DFT results

[HSE06 with 40% exact exchange] TcPb6KS24 in Pm, share: 40: energy gap Eg from HSE06 with a mixing parameter of 40% = 0.73 eV
[hybrid DFT (HSE06)] LiB26N26 in P-1: calculated bandgap = 1.42 eV